initially bare amorphous HfO₂ surface at an adsorbed HF coverage of 10.0 nm⁻², 1.20 nm² surface cell; r2SCAN+rVV10 (remark: a rebuilt layer, which a real surface needn't reach; from a provisional projection; one patch of a glass that a learned potential made); average ICOHP of uncleaved oxygen–hafnium back bonds before the surface is modified (raised surface O with 2 added H attached) -4.13 eV; ICOHP on the modified surface averaged over the intact backbonds to Hf neighbors of a raised surface O bearing 2 added H -3.48 eV